* orthorhombic MnAl6: PBE distance from Al to its farthest first-shell neighbor 2.980 Å
* Ga2AlB3N6 (space group Amm2): PBE+D3(BJ) distance from Al to its farthest first-shell neighbor 1.718 Å
* Ti3Ni3Al2 (space group Pm), +1% biaxial strain in the (001) plane: PBEsol distance from Al to its farthest first-shell neighbor 3.036 Å, strain perpendicular to the (001) plane -1.103 %
* eta2-AlCu, +3% uniaxial strain along [001]: r2SCAN distance from Al to its farthest first-shell neighbor 3.129 Å, average transverse strain -0.656 %
* Al4Sb3As (space group Amm2), -0.8% biaxial strain in the (001) plane: PBE distance from Al to its farthest first-shell neighbor 2.702 Å, strain perpendicular to the (001) plane 0.746 %
* Ga2AlBP4 (space group Pm), -1.5% biaxial strain in the (001) plane: PBEsol distance from Al to its farthest first-shell neighbor 2.362 Å, strain perpendicular to the (001) plane 0.850 %
* Ga2AlAs3 (space group Imm2), +2% biaxial strain in the (001) plane: PBEsol distance from Al to its farthest first-shell neighbor 2.476 Å, strain perpendicular to the (001) plane -1.914 %
* Lu4AlNbO10 (space group Cc), +1.5% biaxial strain in the (001) plane: PBE distance from Al to its farthest first-shell neighbor 1.835 Å, strain perpendicular to the (001) plane -0.970 %
* Ga3Al5N8 (space group Cm), -1% biaxial strain in the (001) plane: PBEsol distance from Al to its farthest first-shell neighbor 1.902 Å, strain perpendicular to the (001) plane 0.684 %
* GaAlN2 (space group Pmn21), -2.4% uniaxial strain along [100]: PBE distance from Al to its farthest first-shell neighbor 1.917 Å, average transverse strain 0.551 %
* ScLuAl2O6 (space group P21/c), at 12 GPa: r2SCAN distance from Al to its farthest first-shell neighbor 1.878 Å, dilatation ΔV/V -7.519 %
* In3AlN4 (space group C2/m), +1% uniaxial strain along [001]: PBEsol distance from Al to its farthest first-shell neighbor 2.269 Å, average transverse strain -0.306 %